DFT results

HSE06 gives a substitutional scandium impurity at the silicon site (ScSi) in β-Si₃N₄ [P6₃/m, no. 176] (charge 0, spin 1/2, about Cs symmetry, nucleus: Sc with 4 N at 1.97 to 2.06 Å, part of the defect, 2.06 Å from the atom with the most spin) (remark: transition-metal guests' couplings missed their lab check) an A(⁴⁵Sc) principal value of smallest magnitude of -13.7 MHz, an eigenvalue of the hyperfine matrix A(⁴⁵Sc) with the middle absolute value of -20.8 MHz, an eigenvalue of the hyperfine matrix A(⁴⁵Sc) with the largest absolute value of -22.4 MHz and a core-polarisation contribution to A_iso(⁴⁵Sc) of 0.82 MHz.